DFT results

With r2SCAN+rVV10, we obtain for a free-standing (110) film of 8 cation layers cut from polar orthorhombic (Pca21) Hf0.5Zr0.5O2 (polar axis c, Hf and Zr in alternate planes, at +3% biaxial strain, bare) (remark: not checked against measurements) an in-plane stress along the 5.21 Å cell edge in the bulk crystal at the same strain (tensile positive) of 12.36 GPa, a σ22 for bulk material strained to match the film (axis 2 in-plane and perpendicular to the 5.21 Å cell edge, tension positive) of 10.94 GPa, an unsigned in-plane shear stress of the strain-matched bulk in the direction of the 5.21 Å cell edge of 0.02 GPa, a diagonal component of the surface stress tensor along the 5.21 Å cell edge (tension positive) of -2.54 N/m, a τ⊥ (surface stress normal to the 5.21 Å cell edge, tension positive) of 0.87 N/m and an abs. shear surface stress (along the 5.21 Å cell axis) of 0.02 N/m.